DFT results

compound  space group  case  theory  remark  specific surface energy [J m-2]
CdHgTe2  P3m1  (11-20) surface, 4.6 Å film  HSE06  -  0.12
tetragonal La3Cu  #123  (110) slab, 7.7 Å film  PBEsol  -  0.87
TiPd4  I4/m  (110) surface, 8.7 Å film  HSE06  doubtful: it includes the strain energy of another functional's geometry  1.55
tetragonal NbPd2Al3  #123  (101) slab, 8.5 Å film  LDA  doubtful: it includes the strain energy of another functional's geometry  2.18